* CCHNC* dissociation into CHC* and CN* on Ni(111): rev-vdW-DF2 C-N bond length in the transition state (breaking bond) 2.03 Å, magnitude of the TS imaginary frequency with the slab atoms held fixed 417 cm-1, Bader charge on the adsorbate in the transition state (net) -1.01 e, ZPE correction to E_a,fwd -0.10 eV
* CHNH2* dissociation into NH2* and CH* on Ru(10-15): rev-vdW-DF2 C-N bond length in the transition state (breaking bond) 1.96 Å, magnitude of the TS imaginary frequency with the slab atoms held fixed 439 cm-1, Bader charge on the adsorbate in the transition state (net) -0.54 e, ZPE correction to E_a,fwd -0.12 eV